Calculated properties

The (110) surface of Ge5Te6 [C2/m] (17.5 Å film) was studied in mTASK (remark: doubtful: the cells may differ in a second way, such as a distortion that only some of them made, so their differences needn't come from the stated change), where its average DOS within approximately ±0.2 eV of the Fermi level equals 0.313 states/eV per atom.
A (010)-oriented surface of NbRhNi [Amm2] (5.4 Å thick film) was studied in mBEEF, where its average DOS within approximately ±0.2 eV of the Fermi level equals 0.972 states/eV per atom.
Within GGA-PBEsol, IrPd5 [P-6m2] is found to have an average DOS within approximately ±0.2 eV of the Fermi level of 2.000 states/eV per atom, an arithmetic mean of the Voigt and Reuss shear moduli of 58.00 GPa, a polycrystalline Young's modulus (Hill) of 160.3 GPa, an elastic stiffness constant C11 of 328.8 GPa, an elastic stiffness constant C12 of 201.6 GPa and an elastic stiffness constant C13 of 162.0 GPa.
Within GGA-PBEsol, a (110)-oriented surface of CaSc4Zn5 [P4/mmm] (7.1 Å thick film) is found to have an average DOS within approximately ±0.2 eV of the Fermi level of 0.950 states/eV per atom.
A (110)-oriented surface of ZrAg2In [Fm-3m] (4.7 Å thick film) was studied in HSE, where its average DOS within approximately ±0.2 eV of the Fermi level equals 0.597 states/eV per atom.
Within GGA-PBEsol, a (100) film of Ti2In5 (about 10 Å thick, with Ga for the outermost In) is found to have an average DOS within approximately ±0.2 eV of the Fermi level of 0.873 states/eV per atom, a spin polarization around the Fermi energy of 3.44 % and a largest single-site spin moment (m_max) of 0.680 μB.
Within GGA-PBEsol, a (100)-oriented surface of Zr2Te [C2/m] (22.8 Å thick film) is found to have an average DOS within approximately ±0.2 eV of the Fermi level of 0.951 states/eV per atom.
Within r²SCAN, a film, in (0001) orientation, of CoNi2 (~12 Å thick ({111} of the parent cubic lattice)) is found to have an average DOS within approximately ±0.2 eV of the Fermi level of 0.963 states/eV per atom, a spin polarization around the Fermi energy of -70.12 % and a largest single-site spin moment (m_max) of 1.926 μB.
Within r2SCAN+SOC, Ta5W4Ru [P4/mmm] is found to have an average DOS within approximately ±0.2 eV of the Fermi level of 0.502 states/eV per atom.
Within HSE, ScPdCuSn [F-43m] is found to have an average DOS within approximately ±0.2 eV of the Fermi level of 0.260 states/eV per atom and a Fermi-surface average of v_F of 6.394 10⁵ m/s.
Within r2SCAN+SOC, a (10-10)-oriented surface of RuB (ruthenium monoboride) [P6_3/mmc] (12.3 Å thick film) is found to have an average DOS within approximately ±0.2 eV of the Fermi level of 0.374 states/eV per atom.
A (001)-oriented surface of NbPtGe [Pnma] (15.0 Å thick film) was studied in r2SCAN+SOC, where its average DOS within approximately ±0.2 eV of the Fermi level equals 0.585 states/eV per atom.
A (110)-oriented surface of Mg4ScZn5 [P4/mmm] (9.2 Å thick film) was studied in GGA-PBEsol, where its average DOS within approximately ±0.2 eV of the Fermi level equals 0.479 states/eV per atom.
A (010)-oriented surface of BaIn2Ga [Amm2] (12.6 Å thick film) was studied in r²SCAN, where its average DOS within approximately ±0.2 eV of the Fermi level equals 0.419 states/eV per atom.
Sc5Pd4Al [P4/mmm] was studied in v2-sregTM, where its average DOS within approximately ±0.2 eV of the Fermi level equals 0.640 states/eV per atom.
A (100)-oriented surface of CaScSb [I4/mmm] (4.5 Å thick film) was studied in r²SCAN, where its average DOS within approximately ±0.2 eV of the Fermi level equals 1.930 states/eV per atom.